{"formula": "Nb2WVO8", "sg": "Cmmm", "xc": "r²SCAN+rVV10", "remark": "not the ground state", "density of states within about 0.4 eV of the Fermi level [states/eV per atom]": 0.437, "spin polarisation near the Fermi level [%]": 2.76}
{"formula": "ReMo4S6Te4", "sg": "R3m, rhombohedral", "xc": "r²SCAN-L", "density of states within about 0.4 eV of the Fermi level [states/eV per atom]": 0.297}
{"formula": "Lu4Sb2BiAs", "sg": "R3m, rhombohedral", "case": "R3m atomic arrangement with 20% mixed pairs", "xc": "DFT-PBEsol", "density of states within about 0.4 eV of the Fermi level [states/eV per atom]": 0.182, "energy relative to the R-3m order with 40% unlike pairs [meV/atom]": 0.650}
{"formula": "In2Co", "sg": "Fddd, orthorhombic", "case": "uniaxial strain ε = +1.5% along [001]", "xc": "HISS", "density of states within about 0.4 eV of the Fermi level [states/eV per atom]": 0.375, "energy relative to the unstrained cell [meV/atom]": 2.001, "uniaxial stress, positive in tension [GPa]": 2.453}
{"formula": "Pb2Si5C4Ge3", "sg": "R3m, rhombohedral", "case": "at 1 GPa", "xc": "rMS-RPBEl", "density of states within about 0.4 eV of the Fermi level [states/eV per atom]": 0.186}
{"formula": "Mo2TiWSe8", "sg": "Imm2, orthorhombic", "xc": "rev-vdW-DF2", "density of states within about 0.4 eV of the Fermi level [states/eV per atom]": 0.364}
{"formula": "Pb5In7", "sg": "Pmm2, orthorhombic", "case": "biaxial ε∥ = +1.5%, (001) plane", "xc": "DFT-PBEsol", "density of states within about 0.4 eV of the Fermi level [states/eV per atom]": 0.479, "mean in-plane stress, positive in tension [GPa]": 0.569}
{"formula": "GaPt2S3", "sg": "Cm, monoclinic", "xc": "DFT-HSE06", "density of states within about 0.4 eV of the Fermi level [states/eV per atom]": 0.191}